InAlTe₃(001) [P2₁/c, monoclinic], 11.1 Å thick film / r²SCAN+D4 / ionization potential (IP) 5.4 eV
Rb2TeO2F4, (110) film, about 10 Å thick ({10-10} on the underlying hexagonal axes), with Tl for the outermost Rb / HSE06 / ionization potential (IP) 7.3 eV
TlInTiF₆(010) [Cm, monoclinic], 12.1 Å thick film / HISS / ionization potential (IP) 7.2 eV
HgI₂, atomically thin sheet / SG4 / ionization potential (IP) 6.3 eV
wolframite-type ScTaO₄(110), 3.7 Å thick film / r2SCAN / ionization potential (IP) 7.2 eV
Zn₄SSe₃(11-20) [P3m1, trigonal], 7.9 Å thick film / HISS / ionization potential (IP) 6.9 eV
MgZnO₂(100) [P-4m2, tetragonal], 4.9 Å thick film / HISS / ionization potential (IP) 7.1 eV
GaAl₄AsSb₄(11-20) [R3m, rhombohedral], 6.4 Å thick film / r2SCAN / ionization potential (IP) 5.2 eV